[r2SCAN+rVV10] 4-atom platinum nucleus on clean TiN(111) (Ti-terminated), lowest-lying isomer found, unreacted with the support (remark: this method missed its lab check; a larger cell may hold a lower, longer shape; the slab's magnetism may be an artefact): per-atom dissociation energy of the supported cluster into isolated adatoms = 0.14 eV, energy per atom relative to the bulk metal = -1.16 eV, per-atom atomisation energy of the adsorbed cluster into gas-phase atoms, leaving the clean slab = 7.27 eV, energy cost of dividing into two surface-bound clusters with 2 and 2 atoms = 0.37 eV
[optB88-vdW//r2SCAN+rVV10] a-Ta₂O₅ slab with 4.7 surface OH per nm², bis(ethylcyclopentadienyl)ruthenium adsorbed on a full inhibitor layer of bis(dimethylamino)dimethylsilane (bound by SiMe2(NMe2)2 + H* → SiC4H12N* + C2H7N; 3.1 per nm²), less one molecule per cell,, 1.27 nm² surface unit cell (remark: not checked against measurements; one patch of a glass that a learned potential made; the slab has a lower form): molecular E_ads, negative for exothermic adsorption = -0.98 eV
[ωB97M-V//r2SCAN+rVV10] amorphous Al2O3 with 7.2 OH per nm², reaction O-H* + Hf(NMe2)4 → O-Hf(NMe2)3* + HNMe2 (Hf(NMe2)4 = tetrakis(dimethylamido)hafnium) at a full inhibitor layer of acetic acid (bound by AcOH + OH* → C2H3O2* + H2O; 5.4 per nm²), 1.11 nm² cell (remark: not checked against measurements; a surface atom is drawn up, over an unknown barrier; one patch of a glass that a learned potential made; the reference layer relaxed to a lower form; the slab has a lower form): reaction energy to the adsorbed products, relative to the separated reactants = 0.14 eV, overall energy change of reaction from isolated reactants to isolated products = 0.59 eV
[r2SCAN ΔSCF] a-InGaZnO (In:Ga:Zn = 1:3:6), In atom (with a share of the trapped electrons; neighbours O at 2.09, 2.13, 2.31 and 2.32 Å; nearest metal Zn at 2.60 Å; 4.65 Å from the defect) at interstitial H (charge -1; as a hydroxyl; nearest metals Zn at 2.4 Å, Zn at 2.5 Å, Zn at 2.6 Å, Ga at 2.6 Å and Zn at 3.0 Å) (remark: not checked against measurements; a learned potential made the glass; metals trap two of the electrons, and in HSE06 such forms are almost never as stable as charge +1; includes a lasting rearrangement of the glass; without the cell's charged background, about 0.2 eV higher per unit of positive charge): ΔBE(In 3d) relative to the In mean in the defect-free film = -0.67 eV